Calculated properties

We ran PET-OMat-S (machine-learned potential) on Hf2TiCu3Ga3 (Amm2, No. 38) and found that its compression modulus is 123 GPa.
When ordered Ga0.4Al0.6As0.4Sb0.6(11-20) surface (R3m, No. 160) (6.3 Å film) is calculated with HSE06, the calculated direct band gap is 0.744 eV.
We ran r2SCAN on KEuPdO3(100) surface (C2/m, No. 12) (6.3 Å film) (remark: doubtful: it includes the strain energy of another functional's geometry) and found that its γ_surf is 0.6 J m⁻².
When Ag3In2Sn2(110) surface (C2/m, No. 12) (9.0 Å film) is calculated with OFR2, the work function Φ is 4.2 eV.
We ran PBEsol on Sn on the In site in niobium indium carbide MAX phase (P63/mmc, No. 194) (1 in 8) and found that its cell length a is 3.167 Å, its c-axis length is 14.26 Å, its mean dopant–neighbour distance over the 12 closest atoms is 3.079 Å and its relative change in mean atomic volume is -0.125 %.
When Sc2HfIn3(101) surface (P4/mmm, No. 123) (12.2 Å film) is calculated with r²SCAN+D3(BJ)-ATM, the γ_surf is 1.5 J m⁻².
When a thin (110)-oriented layer of VFe2Pt3 (about 8 Å thick ({110} on the underlying tetragonal axes)) is calculated with BEEF-vdW, the magnetization M is 1.1 μB per atom.
When a sheet of 2H-WS2 (P63/mmc) (1 layer) is calculated with r²SCAN+rVV10, the calculated direct band gap is 1.969 eV. In experiments on bulk WS2 (P63/mmc), the smallest direct gap is 2.0 eV (300 K, A exciton transition energy, exciton binding not added).
We ran r2SCAN on Sn on the Si site in chalcopyrite zinc silicon diarsenide (I-42d, No. 122) (1 in 8) and found that its median optical excitation energy is 4.188 eV.
When ScNiSn(100) surface (Pnma, No. 62) (13.2 Å film) is calculated with GAM, the density of electronic states g(E) within roughly 0.2 eV on either side of the Fermi level is 0.766 states/eV per atom.
When a neutral In vacancy (10-fold site) in In5Al (Fmmm) (24-atom cell, In-rich) is calculated with LDA (remark: doubtful: it includes the strain energy of another functional's geometry), the ΔEf is 0.5 eV.
When Sb on the Ru site in modified-fluorite ruthenia (1 in 8) is calculated with r2SCAN, the cell length a is 4.872 Å, the mean dopant–neighbour distance over the 6 closest atoms is 2.011 Å and the relative change in mean atomic volume is 2.130 %.
We ran r²SCAN+rVV10 on Pt substituting for Pd (4-fold site) in Pd3Te4 (I41/amd) (1 in 12) and found that its density of electronic states g(E) within roughly 0.4 eV on either side of the Fermi level is 0.524 states/eV per atom.
When Pt5Al(010) surface (Cmmm, No. 65) (17.5 Å film) is calculated with LDA, the density of electronic states g(E) within roughly 0.2 eV on either side of the Fermi level is 0.783 states/eV per atom.
We ran r2SCAN on ScHf3N2 (P-3m1, No. 164) and found that its cell length a is 6.464 Å and its c-axis length is 5.183 Å.
We ran HSE06 on Co3Pd2 (P3m1, No. 156) and found that its E_form is -0.2 eV atom⁻¹.
When a neutral Ge monovacancy (6-fold site) in Nb10Ge7 (P-31m, No. 162) (34-atom cell, Ge-rich) is calculated with r2SCAN, the ΔEf is 1.5 eV.
When RaS2(010) surface (C2/c, No. 15) (4.8 Å film) is calculated with r2SCAN (remark: doubtful: it includes the strain energy of another functional's geometry), the γ_surf is 0.4 J m⁻².
We ran r2SCAN on a neutral Pt monovacancy (site 1 of 2) in TiSnPt2S8 (P3m1, No. 156) (36-atom cell, from the pure elements) (remark: doubtful: it includes the strain energy of another functional's geometry) and found that its ΔEf is 5.1 eV.
We ran r2SCAN on Cu on the Ga site in CoGaSn (F-43m, No. 216) (1 in 8) and found that its substitutional energy is 0.8 eV.
When a (001) slab of potassium antimony hexafluoride (KSbF6) (Fm-3m, No. 225) (9.0 Å film) is calculated with HSE06@PBE, the calculated band gap is 7.9 eV.
When Sr4SbTe3 (Pm-3m, No. 221) is calculated with OFR2, the density of electronic states g(E) within roughly 0.4 eV on either side of the Fermi level is 0.524 states/eV per atom.
When a nanosheet of indium(II) sulfide (InS) (R-3m, No. 166) (1 layer) is calculated with r²SCAN+D3(BJ)-ATM+SOC, the valence band maximum below the vacuum level is 6.6 eV.
We ran WC on the (11-20) surface of Pb2CdSeTe2 (P3m1) (10.9 Å film) and found that its E_vac − E_CBM is 3.9 eV.
We ran r²SCAN+SOC on K on the Ba site in Ba2IrO4 (I4/mmm, No. 139) (1 in 10) and found that its density of electronic states g(E) within roughly 0.4 eV on either side of the Fermi level is 0.413 states/eV per atom.
We ran HSE06 on Y8NSe3S3 (R-3m, No. 166) and found that its density of electronic states g(E) within roughly 0.4 eV on either side of the Fermi level is 0.294 states/eV per atom.
We ran r²SCAN+rVV10 on Ni on the Bi site in Ba2BiTaO6 (R-3, No. 148) (1 in 4) (remark: doubtful: it includes the strain energy of another functional's geometry) and found that its substitutional energy is 0.6 eV.
We ran HISS on a neutral Zr-on-Pd antisite in Zr2RuPd (P4/mmm) (32-atom cell) and found that its density of electronic states g(E) within roughly 0.4 eV on either side of the Fermi level is 0.649 states/eV per atom.
We ran MS0 on Ag2CdSiS3Se(010) surface (Cm, No. 8) (7.8 Å film) and found that its valence band maximum below the vacuum level is 6.2 eV.
We ran r²SCAN+D3(BJ) on argentic fluoride (AgF2) (Immm, No. 71) and found that its cell length a is 3.412 Å, its unit-cell parameter b is 4.443 Å, its c-axis length is 5.439 Å, its mass per unit volume is 5.875 g/cm^3, its mean nearest-neighbour distance is 2.118 Å and its avg. distance from F to its 2 NNs is 2.118 Å. In experiments on AgF2 (orthorhombic, Pbca), the density is 5.942 g/cm³.
We ran HSE06 on Sr on the La site in La2YLuO6 (P21/c, No. 14) (1 in 8) and found that its calculated largest Eg near the Fermi energy is 6.026 eV, its calculated HOMO-LUMO gap is 0.000 eV, its total spin magnetic moment of the cell is 1 μB and its maximum local spin moment is 0.207 μB.
We ran PET-OMAD-S (machine-learned potential) on Sc2SiSe (R-3m, No. 166) and found that its volume is 20 Å³ per atom.